Calculated properties

MgLu2SiSe6 (space group R-3)
functional: SevenNet-l3i5 (machine-learned potential)
incompressibility: 49 GPa

PbSnS2 (space group Amm2), +1% biaxial strain in the (001) plane
functional: HSE06
remark: doubtful: the k-points may have missed a band edge, or a crossing of bands
calculated lowest direct bandgap: 1.762 eV

CsRbNa₂SeS (space group No. 6)
functional: HSE06
configurational energy (Imm2 ordering taken as zero): -0.651 meV atom⁻¹

Sc₂CoRh₃Sn₂ (space group No. 69)
functional: r2SCAN+rVV10
cell volume per atom: 16 A^3/atom